Computed values

rev-vdW-DF2 predicts that the band of the bend of OH bonded to Si (mixed with the antisymmetric Si-O stretch of O bonded to two Si; the higher in wavenumber of 2 such; one mode per cell) at the reacting site before the step O-H* + O-SiH3* → (O)2SiH2* + H2 (earlier: SiH3(NiPr2) binds at O-H and loses NiPr2 as HNiPr2) on a-SiO2 surface at a coverage of 4.1 OH/nm² (1.5 nm² cell) (remark: such values missed their lab check in r2SCAN+rVV10; one small patch, and a learned potential made the glass) has a harmonic frequency of 1108 cm-1.